Calculated properties

RPA+ on r2SCAN's orbitals predicts that interstitial Ge (Ge_i) diffusion in zinc-blende GaP (q=0) has a migration energy Em for 3D transport of 0.90 eV.

CCSD(T) embedded in RPA+ gives Fe migration by the interstitial mechanism in WS2 (bulk 2H, charge +1, unpaired electrons: 3) (remark: The program warned of gap_may_close; The program warned of embedding_open_shell_cut and gap_may_close; this method missed its lab check) a barrier height for (0 0 1) in-plane migration of 0.48 eV.

r²SCAN predicts that Ar migration by the interstitial mechanism in Si2N2O in Cmc21 (orthorhombic, charge 0) has a ΔEm ([0 0 1] direction) of 0.81 eV.

r2SCAN on a learned potential's paths predicts that interstitial Ba (Ba_i) diffusion in BaTi4O9 in Pmmn (ion charge: 2, path: the easiest) has a migration energy of 3.22 eV.

r²SCAN predicts that Ta migration by the interstitial mechanism in ZnTe in F-43m (zinc-blende, charge +2, unpaired electrons: 3) (remark: The search reached its limit of time before it had tried every likely hop, so a lower path is likelier than usual; If the spin changes on the way, to 1 unpaired electrons, the barrier in r2SCAN could be as low as 1.74 eV) has a migration barrier for 3D percolation of 1.87 eV.

r2SCAN on a learned potential's paths gives V_Zn migration in ZnCN2 in I-42d (ion charge: 2, path: the easiest) a migration energy of 0.66 eV.

r2SCAN+rVV10 on a learned potential's paths gives V_F migration in Ba5Sb3F in I4/mcm (ion charge: -1, path: the easiest) a migration energy of 2.11 eV.

HSE predicts that Pt migration by the interstitial mechanism in HfZrO4 in Pc (ordered ferroelectric, charge +2) has a ΔEm ([1 0 0] direction) of 2.28 eV.

r²SCAN gives interstitial H (H_i) diffusion in fcc Rh a migration barrier for 3D percolation of 0.37 eV.

CCSD(T) embedded in RPA+ predicts that Mg migration by the interstitial mechanism in La2O3 (hexagonal, charge +2) (remark: The lowest form's or the saddle's largest moves, in the smaller cell and then in HSE06, add up to over 0.8 Å, so HSE06's value is less sure; this method missed its lab check) has a barrier height for (0 0 1) in-plane migration of 0.77 eV.

r²SCAN gives diffusion of Ti-site Mg via Ti vacancies in rutile TiO2 (q=-6) (remark: 1 of the search's elastic bands or relaxations gave no result, which could hide a lower path; The guest and the vacancy have formal charges of one sign, so they may repel, and be kept together only by the definition) a migration barrier for 3D percolation of 1.65 eV and an energy at the top of the highest solute-atom jump of 1.65 eV.

RPA+ on r2SCAN's orbitals gives interstitial Ca (Ca_i) diffusion in zinc-blende BAs (q=+2) (remark: this method missed its lab check) a migration energy Em for 3D transport of 2.38 eV.